AlGa<sub>2</sub>Sb<sub>3</sub> [P3m1, No. 156] was studied in HSE06@PBE, where its calculated smallest direct gap equals 1.064 eV.

Within GGA-PBEsol, a neutral Sb antisite on the In site (SbIn) (next to 3 P and 1 Sb) in GaIn<sub>3</sub>P<sub>3</sub>Sb [Pm, No. 6] (32-atom cell, μ<sub>i</sub> = μ<sub>i</sub>(pure element)) is found to have a defect formation energy of 1.61 eV.